Calculated properties

lutecium (Lu) (P63/mmc), +0.75% strain applied along the [11-20] axis by r2SCAN meta-GGA (remark: without LO-TO splitting) => top zone-centre optical mode 128 1/cm
La2Ir4GaGe3 (lanthanum iridium gallium germanide) (P-4m2) by SevenNet-0 (machine-learned potential) (remark: without LO-TO splitting) => top zone-centre optical mode 235 1/cm
CdZn4SSe4 (I-4m2) by Stillinger-Weber (force field) (remark: without LO-TO splitting) => top zone-centre optical mode 426 1/cm
ZnBi2Te (zinc bismuth telluride) (R3m) by rev-vdW-DF2 (remark: without LO-TO splitting) => top zone-centre optical mode 171 1/cm
Co-Cu-Al compound CoCuAl (F-43m) by PET-OMat-S (machine-learned potential) (remark: without LO-TO splitting) => top zone-centre optical mode 299 1/cm
Sc-Pd-Al compound ScPd5Al4 (P4/mmm) by DFT (PBEsol) (remark: without LO-TO splitting) => top zone-centre optical mode 329 1/cm
Sr3CaO4 (strontium calcium oxide) (Cmmm) by DFT (PBEsol) (remark: without LO-TO splitting) => top zone-centre optical mode 455 1/cm
Zr4N3 (zirconium nitride) (R-3m) by PET-MAD-S 1.6 (machine-learned potential) (remark: without LO-TO splitting) => top zone-centre optical mode 473 1/cm
Ti-Fe-Co compound Ti2FeCo9 (P4/mmm) by DFT (PBEsol) (remark: without LO-TO splitting) => top zone-centre optical mode 301 1/cm
C2H5F6N2As (P21/c) by PET-MAD-S 1.6+D3(BJ) (machine-learned potential) (remark: without LO-TO splitting) => top zone-centre optical mode 3413 1/cm
YLu2TaO7 (yttrium lutetium tantalum oxide) (Cmcm) by MACE-MPA-0 (machine-learned potential) (remark: without LO-TO splitting) => top zone-centre optical mode 862 1/cm
Hf-Fe compound HfFe2 (Fd-3m) by DFT (PBEsol) (remark: without LO-TO splitting) => top zone-centre optical mode 366 1/cm